With r2SCAN, we obtain for monoclinic Y₈InGa₃O₂ (No. 6) a density of states N(E) averaged over approximately EF ± 0.4 eV of 0.529 states/eV per atom and a ΔE_mix vs. P21/m Y₄In₂O and P21/m Y₄Ga₂O of 14.11 meV/atom.
With PBEsol+D3, we obtain for CuPS (Pnma) a density of states N(E) averaged over approximately EF ± 0.4 eV of 0.109 states/eV per atom.
With PET-OMAD-S (machine-learned potential), we obtain for the rhombohedral Sr₂AuN (11-20) surface (No. 166) (3.8 Å thick) a surface formation energy of 0.53 J/m^2.
Calculations on tetragonal Ag₂GaBO₄ (No. 82) with PBEsol (remark: doubtful) yield a static dielectric constant of 12.2.
With HSE06, we obtain for Ni at the Au position (Ni_Au) (site 1 of 2) in monoclinic Au₄InSb (No. 13) (site fraction 1/16) a density of states N(E) averaged over approximately EF ± 0.4 eV of 0.288 states/eV per atom.
Calculations on orthorhombic SrCaCo₄B₄ (No. 22) with r2SCAN yield an E_form of -0.26 eV atom⁻¹.
With PBEsol, we obtain for tetragonal Y₃Ag₂Al (No. 123) an atomic volume of 22.9 Å^3/atom.
With HSE06, we obtain for a neutral vacant Ga site (Va_Ga) (4-fold site) in hexagonal Sr₅InGa₅ (No. 187) (33-atom supercell) a density of states N(E) averaged over approximately EF ± 0.4 eV of 0.446 states/eV per atom.
Calculations on a neutral Zn antisite on the Al site (Zn_Al) in orthorhombic Ag₄Zn₂Al (No. 65) (28-atom supercell) with HISS (remark: doubtful) yield a density of states N(E) averaged over approximately EF ± 0.4 eV of 0.223 states/eV per atom.
With PET-OMAD-S (machine-learned potential), we obtain for monoclinic Ge₉C (No. 8) (remark: without LO-TO splitting) a top zone-centre optical mode of 600 1/cm.
With HSE06, we obtain for monoclinic Cu₂CdGeSTe₃ (No. 8) a unit-cell parameter a of 8.494 Å, a unit-cell parameter b of 8.570 Å, a unit cell dimension c of 7.137 Å, a density ρ of 5.702 g/cc, an average nearest-neighbour interatomic distance of 2.452 Å and a lattice angle β of the conventional cell of 125.4 °.
Calculations on rhombohedral Ba₂Pt₆AlP (No. 166) with WC (remark: doubtful: it includes the strain energy of another functional's geometry) yield an E_form of -0.79 eV atom⁻¹.
Calculations on trigonal HfZr₂TiSe₈ (No. 156) with LC-ωPBE yield a calculated widest band gap in the vicinity of the Fermi level of 4.923 eV and a calculated HOMO-LUMO energy gap ΔEHL of 4.923 eV.
With BLYP, we obtain for a (010) film of Ti₅TaCo₆ (~12 Å slab cut parallel to {110} of the cubic parent structure, with Ni occupying the outermost Co sites) (remark: doubtful) a maximum local spin moment of 0.068 μB.
With HSE06, we obtain for the tetragonal Ta₈Ru (100) surface (No. 139) (9.7 Å thick) (remark: doubtful: it includes the strain energy of another functional's geometry) a surface formation energy of 3.08 J/m^2.
Measurements on AlF3 (R-3c) find a band gap of 11.0 eV (approximate value). With TM, we obtain for cubic AlF₃ (aluminium fluoride) (No. 221) a calculated widest band gap in the vicinity of the Fermi level of 7.626 eV and a calculated HOMO-LUMO energy gap ΔEHL of 7.626 eV.